r2SCAN+rVV10 predicts that tetragonal Tl2AgCuI4 (space group No. 121) has a total magnetic moment per atom of 0.0 μB/atom.